{"compound": "tetragonal intermetallic Mg5PdIn", "space_group": "No. 123", "method": "PET-OMat-S (machine-learned potential)", "formation energy [eV per atom]": -0.27}